{"formula": "Ag3B (silver boride)", "sg": "P6322, #182", "xc": "DFT-r2SCAN", "density [g/cm³]": 8.964, "mean distance to the nearest neighbour [Å]": 2.210, "lattice constant a [Å]": 5.216, "lattice constant c [Å]": 5.258, "mean distance from the Ag site to its 2 nearest neighbours [Å]": 2.210}
{"formula": "BaCa3P4As4", "sg": "Cm", "xc": "DFT-PBEsol", "density [g/cm³]": 4.203, "mean distance to the nearest neighbour [Å]": 2.574, "lattice constant a [Å]": 9.203, "lattice constant b [Å]": 7.393, "lattice constant c [Å]": 8.382, "β of the conventional cell [°]": 109.3}